Q: What does r2SCAN give for La₄Sn₅Si₂ [No. 10]?
A: The width of the hyperbolic region is 0.00 eV and the mean ε2 over 800–2500 nm (interband only, no Drude term) is 43.

Task: estimate the r2SCAN+rVV10 result for rock salt NdSe [No. 225].
Answer: elastic stiffness C11 209 GPa, elastic stiffness C12 19.3 GPa and elastic stiffness C44 13.3 GPa

Q: What does HSE06 give for Rb₂Cu₂Cl₅ [No. 46]?
A: The calculated band gap is 0.00 eV.

Q: What does r2SCAN give for SrBi₂IrO₆ [No. 14]?
A: The oxygen 2p occupation number per atom is 5.0 and the occupied O 2p band centre relative to the VBM is -4.04 eV.